{"formula": "FeAs₂O", "sg": "Pmc2₁", "case": "under uniaxial strain of -1.2% in the [100] direction", "xc": "r²SCAN+D3(BJ)", "mean atomic volume [Å3/atom]": 18.9}
{"formula": "Hf₂V₃Mn", "sg": "R3̄m", "xc": "HSE06", "C33 [GPa]": 296.9, "C44 [GPa]": 47.51, "VRH Poisson's ratio": 0.347, "longitudinal sound speed in the polycrystalline material [km s⁻¹]": 5.064, "transverse acoustic velocity vT in polycrystalline form [km s⁻¹]": 2.453, "Debye temperature from elastic constants [K]": 329.7}